Calculated properties

Formula, Symmetry, Case, experimental value, Method, Remark, Total (electronic + ionic) dielectric constant
TaLi₇O₆, R3, -2.25% biaxial strain parallel to (112̄0), -, DFT-r2SCAN, -, 11.5
VK₃O₄, I4̄2m, -, -, DFT-PBEsol, -, 6.2
YGe2TaO8, I-4, -, -, DFT-PBEsol, -, 21.6
CaLiBO₃, P1̄, -, -, DFT-PBEsol, -, 7.7
MgIn2Te4, I-42m, -, -, DFT-r2SCAN, doubtful, 10.4
TiBaP₂S₈, P3̄, +1.5% biaxial strain parallel to (0001), -, DFT-r2SCAN, doubtful, 26.7
Ca₂SrO₃, P3̄m1, under 6 GPa, -, DFT (LDA), -, 14.6
Ba2CdH6, Fm-3m, -, -, PBEsol+D3(BJ), -, 18.8
RbNa2SbO4, I-42m, -, -, DFT-PBEsol, -, 6.8
Sr2SbBr, R-3m, -, -, DFT-PBEsol, doubtful, 15.2
ZnAg₂SiS₂Te₂, C2, -, -, DFT-PBEsol, doubtful, 12.1
SnMgP₂O₈, C2/m, "biaxially strained by -1.5% in the (100) plane, cell otherwise fixed", -, DFT-PBEsol, -, 7.9
CdCu₂Cl₄, P4̄2m, -, -, r2SCAN+D3(BJ), doubtful, 7.8
cubic CaSiO3 perovskite, Pm-3m, -, "CaSiO3 (wollastonite, P-1): static permittivity = 6.6", r2SCAN+D3(BJ), -, 18.9
Al₃PAsSb, Imm2, -, -, DFT-PBEsol, doubtful, 12.1
Ga₅P₃As₂, Cm, -, -, DFT-PBEsol, doubtful, 13.7
In₃YN₄, P4̄3m, -, -, DFT-r2SCAN, doubtful, 12.2
Bi2SiO5, Cmc21, +3.6% shear strain between [001] and [010], "unstrained Bi2SiO5 (orthorhombic, Cmc21): static permittivity = 30", DFT-r2SCAN, -, 32.0
GaInLi₂Se₄, I4̄, under 1.5 GPa, -, DFT-r2SCAN, -, 8.1
LaNbO4, I41/a, "+1.6% biaxial strain in the (001) plane, other dimensions held", unstrained LaNbO4 (C2/c): static permittivity = 19.3 (microwave dielectric ceramic), DFT-PBEsol, -, 18.3
HfCdN₂, R3̄m, -, -, DFT-PBEsol, -, 58.6
Cd₂Li₂Rb₂Se₃S, C2, -, -, DFT-r2SCAN, -, 10.3
Sn₃Zr₅O₁₆, P1, -, -, DFT-r2SCAN, -, 20.6
BiLaRb₂Te₄, P2/m, -, -, DFT-PBEsol, -, 20.6